According to hybrid DFT (HSE06), a neutral missing sulfur atom (site 1 of 2) in Zn6S3Se2Te (C222) (calculated in a cell of 24 atoms) has a calculated max. energy gap near EF of 2.374 eV and a calculated E_LUMO − E_HOMO of 2.374 eV.

According to hybrid DFT (HSE06), a platinum dopant on a copper site in Sc2CuSi3 (Fmmm) (1 in every 6 substituted) has a substitutional energy of -1.73 eV.